[BEEF-vdW] Hf2Zr2N3 in C2/m, compare: mixture: E_f (BEEF-vdW) = -1.444 eV per atom, BEEF-vdW ensemble spread in E_form = 0.197 eV per atom, spread in the energy relative to the mixture of competing phases = 12 meV per atom, fraction of ensemble samples in which its formation from the competing phases is energetically favourable = 5 %
[BEEF-vdW] Ta2AlC MAX phase in P6_3/mmc, compare: mixture: E_f (BEEF-vdW) = -0.519 eV per atom, BEEF-vdW ensemble spread in E_form = 0.109 eV per atom, spread in the energy relative to the mixture of competing phases = 9 meV per atom, fraction of ensemble samples in which its formation from the competing phases is energetically favourable = 62 %
[BEEF-vdW] Ti4NbC3N2 in R-3m, compare: mixture: E_f (BEEF-vdW) = -1.111 eV per atom, BEEF-vdW ensemble spread in E_form = 0.182 eV per atom, spread in the energy relative to the mixture of competing phases = 6 meV per atom, fraction of ensemble samples in which its formation from the competing phases is energetically favourable = 5 %
[BEEF-vdW] hercynite (FeAl2O4), compare: mixture: E_f (BEEF-vdW) = -2.436 eV per atom, BEEF-vdW ensemble spread in E_form = 0.345 eV per atom, spread in the energy relative to the mixture of competing phases = 21 meV per atom, fraction of ensemble samples in which its formation from the competing phases is energetically favourable = 1 % [measured: formation enthalpy -472.18 kcal/mol (298 K)]